Simulation summary

HfZrO4 (hafnium zirconate) (#115) by DFT-PBE => lowest q = 0 optical phonon frequency ν_opt (minus sign if imaginary) 62.68 cm-1
magnesium zinc oxide (MgZn3O4) (#121), -1.2% biaxial strain in the (001) plane by AM05 => average volume per atom 11.9 Å^3/atom